At the r2SCAN ΔSCF on r2SCAN+rVV10 geometries level, a surface Ta atom (bonded to 5 N, and to Cl of the adsorbate; 0.6 Å below the adsorbate-free surface's top heavy atom) beside reacted ClF3 (split into Cl (on Ta) and 3 × F (on Ta)) on clean cubic TaN(100) in a distorted geometry (surface coverage 0.65 nm⁻²) (remark: its lab check passed, but had no case like this; the thin slab distorts; the surface is metastable, as it has a lower form; the slab is probably too thin, so it may be 0.4 eV off; its calibration, in a metal, may not carry over; other products may be lower) shows a Ta 4f7/2 BE (vs. E_F, one-point calibration to experiment) of 24.20 eV.